| Formula | Symmetry | Case | Method | Remark | Result |
|---|---|---|---|---|---|
| LiO8 | C2 | -1.6% biaxial strain in the (001) plane | PBEsol | - | near-Fermi-level density of states (DOS, window half-width ≈ 0.2 eV) 0.257 states/eV per atom; strain energy 1.476 meV atom⁻¹; direction-averaged in-plane stress σip (positive for tension) -1.533 GPa |
| In3Ag4Sn | P-6m2 | - | r²SCAN+SOC | doubtful | near-Fermi-level density of states (DOS, window half-width ≈ 0.2 eV) 0.422 states/eV per atom |
| Ga6CuCa | P4/mmm | - | r2SCAN | - | near-Fermi-level density of states (DOS, window half-width ≈ 0.2 eV) 0.191 states/eV per atom |
| TiAl3 | Pmmm | on the lattice of NiAl3 | WC | - | near-Fermi-level density of states (DOS, window half-width ≈ 0.2 eV) 0.532 states/eV per atom; Fermi velocity averaged over the Fermi surface 3.370 10⁵ m/s |
| SrAg5 | F-43m | at 1 GPa | WC | doubtful | near-Fermi-level density of states (DOS, window half-width ≈ 0.2 eV) 0.483 states/eV per atom |
| Ca2Au2PSb | P3m1 | at 4 GPa | PBEsol | - | near-Fermi-level density of states (DOS, window half-width ≈ 0.2 eV) 0.063 states/eV per atom |
| Sc3LaS4 | Pm-3m | under biaxial strain of +1.5% in the (001) plane | MS2 | - | near-Fermi-level density of states (DOS, window half-width ≈ 0.2 eV) 0.589 states/eV per atom |
| CoRhTa | P63/mmc | - | PBEsol+SOC | - | near-Fermi-level density of states (DOS, window half-width ≈ 0.2 eV) 0.920 states/eV per atom |
| In3Li | Pm-3m | on the lattice of In3Ga | HISS+SOC | doubtful: differences from other cells or methods may come from unequal k-meshes, smearings or other settings | near-Fermi-level density of states (DOS, window half-width ≈ 0.2 eV) 0.440 states/eV per atom; Fermi velocity averaged over the Fermi surface 10.55 10⁵ m/s |
| V2WTaGe2 | P4mm | - | SCAN | - | near-Fermi-level density of states (DOS, window half-width ≈ 0.2 eV) 0.642 states/eV per atom |
| PtIrRuV | Pmmm | - | HSE06 | - | near-Fermi-level density of states (DOS, window half-width ≈ 0.2 eV) 0.308 states/eV per atom; Fermi velocity averaged over the Fermi surface 7.625 10⁵ m/s |
| WZr2Ge2Si4 | C222 | - | BLYP | - | near-Fermi-level density of states (DOS, window half-width ≈ 0.2 eV) 0.260 states/eV per atom |
| Ru2CaP2 | I4/mmm | fixed CaCo2P2 cell | LDA | - | near-Fermi-level density of states (DOS, window half-width ≈ 0.2 eV) 0.361 states/eV per atom |
| RuNb2 | P-3m1 | 2 GPa | r2SCAN | - | near-Fermi-level density of states (DOS, window half-width ≈ 0.2 eV) 0.432 states/eV per atom |
| WTi2B2 | P4/mbm | - | r2SCAN | - | near-Fermi-level density of states (DOS, window half-width ≈ 0.2 eV) 0.429 states/eV per atom |
| Al3Co2Ti | P4/mmm | - | OFR2 | - | near-Fermi-level density of states (DOS, window half-width ≈ 0.2 eV) 0.506 states/eV per atom |